Computed values

Sr2SeSO2 (Cc) ((001) plane strained biaxially by +1%) was studied in PBE+D4, where its conduction-band effective mass equals 0.74 m_0.
SnSi2O6 (C2) ((001) plane strained biaxially by -1.6%) was studied in DFT (PBE), where its conduction-band effective mass equals 0.58 m_0.
WMoSe2Te2 (Imm2) was studied in rSCAN, where its conduction-band effective mass equals 0.50 m_0.
Within DFT (PBE), LaYCr2O6 (P4/mmm) (remark: not the ground state) is found to have a conduction-band effective mass of 0.61 m_0.
W4S5Se3 (P3m1) was studied in DFT-LDA (remark: doubtful), where its conduction-band effective mass equals 0.39 m_0.
Within PW91, a sheet of W2SSe3 is found to have a conduction-band effective mass of 0.34 m_0.
Sr2CaTi3O9 (P4/mmm) (at 4.5 GPa) was studied in LAK, where its conduction-band effective mass equals 0.61 m_0.
Within DFT (PBEsol), Ti2SnO6 (C222) is found to have a conduction-band effective mass of 1.59 m_0.
Within LDA+U, Cu2InAlO4 (Imm2) is found to have a conduction-band effective mass of 0.44 m_0.
Mg2SnGeO6 (R3) was studied in SCAN, where its conduction-band effective mass equals 0.33 m_0.
CuGaI4 (I-4) was studied in DFT (PBEsol) (remark: doubtful), where its conduction-band effective mass equals 0.80 m_0.
Within DFT (PBE), BaPb2Sn3O9 (P4/mmm) ((001) plane strained biaxially by +3%) is found to have a conduction-band effective mass of 0.18 m_0.
Within DFT (PBEsol), paraelectric hexagonal YGaO3 is found to have a conduction-band effective mass of 0.34 m_0.
GaAl2Sb3 (Imm2) (uniaxially strained by +2.25% along [010]) was studied in AM05, where its conduction-band effective mass equals 0.05 m_0.
Within r²SCAN+D3(BJ), Rb2SnBrClI4 (I4mm) is found to have a conduction-band effective mass of 0.28 m_0.
Within DFT (PBEsol), Ge5SiN8 (F-43m) (uniaxial ε_[111] = +4.5%, ε_⊥ = 0) is found to have a conduction-band effective mass of 0.38 m_0.
Within GLLB-SC, MgHg2BeS4 (P3m1) is found to have a conduction-band effective mass of 0.21 m_0.
monoclinic zirconium oxide ((001) plane strained biaxially by +1.5%) was studied in DFT (PBEsol) (remark: doubtful), where its conduction-band effective mass equals 1.47 m_0.
Within r2SCAN meta-GGA, KH2N (I-4) (P = 2 GPa) is found to have a conduction-band effective mass of 0.54 m_0.
Within DFT (PBE), PbAl2TiO6 (I-42m) is found to have a conduction-band effective mass of 1.44 m_0.
Within GLLB-SC, ZrSiC2 (P63mc) (+1.5% biaxial strain in the (0001) plane, other dimensions held) is found to have a conduction-band effective mass of 0.59 m_0.
KScSn2O6 (P4/mmm) was studied in DFT (PBEsol), where its conduction-band effective mass equals 0.22 m_0.
ZrSi5N8 (Pm) was studied in GFN1-xTB (tight binding) (remark: doubtful), where its conduction-band effective mass equals 4.71 m_0.
zinc(II) selenide (R3m) was studied in DFT (PBEsol), where its conduction-band effective mass equals 0.09 m_0. When ZnSe (zincblende, F-43m) is measured, the electron mass is 0.14 m_e (300 K).